DFT results

crystal  space group  method  remark  me* [m0]
rhombohedral PtMnBr6  R-3  HISS  -  1.34
monoclinic Hg3PbMg2Se3Te3  Cm  HISS  -  0.12
orthorhombic SnSrO2  Pmmn  WC  doubtful  0.76
cubic K2RbP  Fm-3m  r²SCAN  -  0.19
In4AlPAs4  Imm2  SOGGA11  -  0.03
Ba2CdF6  P-3m1  mBEEF  -  0.63
BTeF  P3m1  SOGGA  doubtful  0.36
cubic VAg3Te4  P-43m  LDA  doubtful  1.41
monoclinic AlZn2NaSe3S  Cm  LDA  -  0.16
Sr4O2IBr3  Cm  r2SCAN+D3(BJ)  -  0.35
rhombohedral SnMgS3  R-3  HLE17  -  0.20
monoclinic LaAcCs2SeS3  Pm  GGA-PBEsol  doubtful  0.55
hexagonal KBrCl2  P63/mmc  mTASK  -  2.11
monoclinic ordered Ba0.2Ca0.8O  C2/m  GGA-PBEsol  doubtful  0.54
monoclinic Al2Li2SeS3  C2  r²SCAN  -  0.42
monoclinic CdRbSbBr2Cl4  C2  r²SCAN  doubtful  1.33